First-principles data

LuMg$_{2}$TaN$_{4}$ (C2/c) by G0W0 from r²SCAN (with r²SCAN's spin-orbit coupling added) -> calculated minimum direct band gap (G0W0+SOC) 2.40 eV, smallest vertical gap minus band gap by single-shot GW including spin-orbit effects 0.05 eV
SrRbCl3 (#63) by G0W0 from r²SCAN (with r²SCAN's spin-orbit coupling added) -> calculated minimum direct band gap (G0W0+SOC) 8.52 eV, smallest vertical gap minus band gap by single-shot GW including spin-orbit effects 0.00 eV
YAuO$_{2}$ (R$\bar{3}$m) by G0W0 from r²SCAN (with r²SCAN's spin-orbit coupling added) -> calculated minimum direct band gap (G0W0+SOC) 3.89 eV, smallest vertical gap minus band gap by single-shot GW including spin-orbit effects 0.00 eV
cesium zirconate (Cmcm) by G0W0 from r²SCAN (with r²SCAN's spin-orbit coupling added) -> calculated minimum direct band gap (G0W0+SOC) 6.09 eV, smallest vertical gap minus band gap by single-shot GW including spin-orbit effects 0.00 eV